Simulation summary

At the r2SCAN level, La2IrPd3Sb4 [P-4m2] shows an atomic volume of 22.7 Å^3/atom.

At the r2SCAN level, orthorhombic Au10LaCa [Pmmm] shows an unsigned quadrupole coupling constant (QCC) of La of 54.5 MHz and a maximum lanthanum nuclear quadrupole resonance (NQR) frequency of 11.7 MHz.

According to r²SCAN+rVV10, RbKPtSe2 [Imm2] has a minimum platinum–selenium bond distance d_min of 2.49 angstrom, a minimum potassium–selenium bond distance d_min of 3.37 angstrom and a minimum rubidium–selenium bond distance d_min of 3.41 angstrom.

According to r²SCAN+U, MnP4O12 [P21] has a minimum phosphorus–oxygen bond distance d_min of 1.45 angstrom and a minimum manganese–oxygen bond distance d_min of 1.85 angstrom.